| Formula | System | Theory | Remark | Result |
|---|---|---|---|---|
| initially bare Si(100), with buckled dimers (p(2×2)), then modified (added HCl: 0.8 per nm²) | recoil ejection of H from the surface, kick along the outward normal to the H atom, which has 1 H-Si bond to the surface and lies 0.49 Å below the highest atom, 1.18 nm² cell at 0 K | PBEsol on r²SCAN geometries | the same calculation in r2SCAN missed its lab check on differences between elements' cohesive energies | single-point removal energy of neutral H with no geometry optimization 3.47 eV |
| hydroxylated monoclinic HfO$_{2}$($\bar{1}$11) surface (terminal OH 2.3 nm⁻², bridging OH 2.3 nm⁻²) after OH-to-F substitution of 3.1 nm⁻² | recoil ejection of F from the surface, momentum imparted along the outward normal to F lying 0.81 Å below the uppermost atom and held to the surface by 2 F-Hf bonds, 1.31 nm² surface cell at 0 K | PBEsol on r²SCAN geometries | not checked against measurements | single-point removal energy of neutral F with no geometry optimization 7.23 eV |